otherwise clean AlAs(001)-c(4×4)β, reaction C2H5* → C2H5(g) (desorption of a radical) at a surface As atom, a neighbouring As bears nothing, the dimer is the middle one of its block, 1.28 nm² cell by RPBE//r2SCAN+rVV10 (remark: not checked against measurements) → calculated desorption energy 0.72 eV
otherwise clean AlAs(001)-c(4×4)β, reaction Cl* → Cl(g) (desorption of a radical) at a surface As atom, a neighbouring As bears nothing, the dimer is the middle one of its block, 1.28 nm² cell by RPBE//r2SCAN+rVV10 (remark: not checked against measurements; includes a rearrangement of the surface; the surface rearranged as it relaxed) → calculated desorption energy 1.57 eV